Computed values

At the DFT (r2SCAN) level, an epsilon-Ag<sub>3</sub>Sn(100) slab (slab thickness = 7.2 Å) shows an average DOS within approximately ±0.2 eV of the Fermi level of 0.284 states/eV per atom.
According to DFT (r2SCAN), the (110) surface of Nb4V2C3 in C2/m (12.0 Å film) has an average DOS within approximately ±0.2 eV of the Fermi level of 0.579 states/eV per atom.
At the DFT (LDA) level, a TlPb(11-20) slab in R-3m, #166 (slab thickness = 8.6 Å) shows an average DOS within approximately ±0.2 eV of the Fermi level of 0.565 states/eV per atom.
At the PBE+D3(BJ) level, Au<sub>3</sub>In<sub>2</sub>Ga<sub>4</sub> in P-3m1, #164 shows an average DOS within approximately ±0.2 eV of the Fermi level of 0.323 states/eV per atom.